DFT results

| Crystal | Symmetry | Case | Method | Remark | Surface energy γ [J/m²] |
|---|---|---|---|---|---|
| (110) TiVCoAl surface | F-43m, No. 216 | 8.4 Å film | PBEsol | - | 2.4 |
| (001) Ag2S surface | P2_12_12_1, No. 19 | 10.6 Å film | PBEsol | - | 0.5 |
| (010) Ti2GaSi3 surface | Amm2, No. 38 | 7.1 Å film | PBEsol | - | 2.2 |
| (010) GaAlAsSb surface | Pmm2, No. 25 | 14.6 Å film | r2SCAN+D4+SOC | doubtful: it includes the strain energy of another functional's geometry | 0.8 |
| (100) BaZrIr surface | P4/nmm, No. 129 | 11.7 Å film | r2SCAN+SOC | - | 1.1 |
| (100) Mg6AgAl surface | I4/mmm, No. 139 | 11.2 Å film | HSE06 | doubtful: it includes the strain energy of another functional's geometry | 0.8 |
| (110) RuRh4Al5 surface | P4/mmm, No. 123 | 4.2 Å film | optB88-vdW | doubtful: it includes the strain energy of another functional's geometry | 2.2 |
| MnGa2O4 | C2/m | (110) surface, 14.3 Å film | r2SCAN | not the ground state | 1.1 |